r2SCAN predicts that TaRhSn (F-43m) (temperature: 600, carriers: holes, doping: 19) has an AMSET hole mobility along the second-best axis at 600 K of 16 cm² V⁻¹ s⁻¹, a relative contribution of polar optical phonons to hole scattering in the pure crystal at 600 K of 83 %, an intrinsic hole–polar-phonon scattering rate at 600 K of 79.4 per ps, a hole mobility at p = 10¹⁹ cm⁻³ and 600 K (AMSET) of 14 cm² V⁻¹ s⁻¹, a hole conductivity σ_p from AMSET (10¹⁹ holes/cm³, 600 K) of 23 S/cm and a p-type PF_max (AMSET, best axis, 600 K) of 107.0 μW/(cm K²).

r2SCAN gives CaPb3Te4 (Cmmm) (temperature: 600, carriers: holes, doping: 19) an AMSET hole mobility along the second-best axis at 600 K of 41 cm² V⁻¹ s⁻¹, a relative contribution of polar optical phonons to hole scattering in the pure crystal at 600 K of 98 %, an intrinsic hole–polar-phonon scattering rate at 600 K of 154.5 per ps, a hole mobility at p = 10¹⁹ cm⁻³ and 600 K (AMSET) of 34 cm² V⁻¹ s⁻¹, a hole conductivity σ_p from AMSET (10¹⁹ holes/cm³, 600 K) of 55 S/cm and a p-type PF_max (AMSET, best axis, 600 K) of 12.4 μW/(cm K²).